First-principles data

InP (110) with a Ni₂Ge overlayer
functional: r2SCAN with HSE06 band edges
remark: this method failed a lab check: a barrier's change between two contacts on one III–V crystal; this method failed a lab check: a barrier's change between two nitrides or other such compounds on Si or Ge
n-SBH: 0.34 eV
p-SBH: 1.00 eV